First-principles data

Calculations on the initial uptake of tricarbonyl(trimethylenemethane)ruthenium after the inhibitor trimethoxy(propyl)silane (100 Pa; a layer with a one-molecule gap in each cell wherever it stays) on pair of bare Ru(0001) and, as its reference, amorphous SiO2 with 4.1 OH/nm² (10 Pa precursor partial pressure) with transition-state theory on optB88-vdW//r2SCAN+rVV10 (no better than guessing on published processes) (remark: r2SCAN+rVV10 missed its lab check on sticking probabilities; first steps on ideal surfaces, not a film's selectivity; one patch of a glass that a learned potential made; the limits are for a further step that takes 1 s or no time; the reference surface relaxed to a lower form; the slab has a lower form; this approach missed its lab check on selectivity; uptake on Ru(0001) may be too high) yield a lower limit of the common logarithm of the Ru(0001)-to-SiO2 uptake-rate ratio at 250 °C of 9.5, a lower limit of the common logarithm of the Ru(0001)-to-SiO2 uptake-rate ratio at 350 °C of 8.8, an orders of magnitude by which uptake on Ru(0001) is faster than on SiO2 at 250 °C, upper limit of 13.6 and an orders of magnitude by which uptake on Ru(0001) is faster than on SiO2 at 350 °C, upper limit of 12.3.